DFT results

Cl substituting for Si at the coincidence interface of B20 CoSi(001) with Ti-terminated TiN(111), one solute atom per 1.15 nm², matched at 6:15 surface cells, rotated by 0°, TiN strained by 1.5% and -2.4% by GGA-PBEsol (remark: the same calculation in r2SCAN missed its lab check; an idealized interface, with no sites tried inside the TiN; the interface was relaxed in a higher electronic state; the conductor would break within itself first) → Rice-Wang change in work of separation per solute atom, solute on the TiN fracture surface (negative if embrittling) -3.11 eV
H at the coincidence interface of Ru(0001) with bcc Ta(110), one solute atom per 0.76 nm², matched at 6:5 surface cells, rotated by 19.5°, Ta strained by 0.2% and -1.8% by GGA-PBEsol (remark: the same calculation in r2SCAN missed its lab check; an idealized interface, with no sites tried inside the Ta; the conductor would break within itself first) → Rice-Wang strengthening energy per solute atom (positive = strengthening, negative = embrittling), solute remaining on the Ta surface -0.68 eV
nitrogen at the [1-10] tilt Σ11 (113) symmetric coincidence-site-lattice grain boundary in FCC Rh, A = 0.84 nm² per solute by r²SCAN (remark: only its sign was checked against measurements) → Rice-Wang change in cleavage work per impurity atom (negative when embrittling), impurity left in place on cleavage -1.43 eV, change in work of separation per unit area (solute left in its as-cleaved position) -0.27 J/m^2
B solute at the Σ5(310)[001] STGB in fcc Ir, A = 0.94 nm² per solute by GGA-PBEsol (remark: only its sign in r2SCAN was checked against measurements) → Rice-Wang change in cleavage work per impurity atom (negative when embrittling), impurity left in place on cleavage -0.12 eV